{"formula": "Cr3Si-type Mo3Sn", "xc": "DFT-LDA", "average DOS within approximately ±0.4 eV of the Fermi level [states/eV per atom]": 0.591}
{"formula": "γ-pentaniobium trisilicide", "case": "Pt incorporated on the Si sublattice, 16.7% Pt", "xc": "r2SCAN meta-GGA", "average DOS within approximately ±0.4 eV of the Fermi level [states/eV per atom]": 0.617}
{"formula": "AgAu2In16Ni5", "sg": "I222, No. 23", "xc": "r2SCAN meta-GGA", "average DOS within approximately ±0.4 eV of the Fermi level [states/eV per atom]": 0.431, "mixing energy relative to Ag3AuIn8 and Ni3AuIn8 in the Ibam structure [meV per atom]": 6.443}
{"formula": "BiSSc2", "sg": "R-3m, No. 166", "xc": "DFT (PBEsol)", "average DOS within approximately ±0.4 eV of the Fermi level [states/eV per atom]": 0.608}
{"formula": "Cu3OTi3", "sg": "Fd-3m, No. 227", "xc": "DFT (PBEsol)", "average DOS within approximately ±0.4 eV of the Fermi level [states/eV per atom]": 0.886}
{"formula": "CaGeIn", "sg": "P63/mmc, No. 194", "case": "Ba incorporated on the Ca sublattice (next to 6 Ge), 1 in 12", "xc": "HSE06 hybrid DFT", "average DOS within approximately ±0.4 eV of the Fermi level [states/eV per atom]": 0.164}
{"formula": "AlC3Ta2Ti2", "sg": "P3m1, No. 156", "case": "O incorporated on the C sublattice (site 4 of 6), 16.7% O", "xc": "r2SCAN+SOC", "average DOS within approximately ±0.4 eV of the Fermi level [states/eV per atom]": 0.331}
{"formula": "ordered InP0.5As0.5", "sg": "P4/mmm, No. 123", "case": "Se incorporated on the As sublattice, 1 in 8", "xc": "DFT-LDA", "average DOS within approximately ±0.4 eV of the Fermi level [states/eV per atom]": 0.510}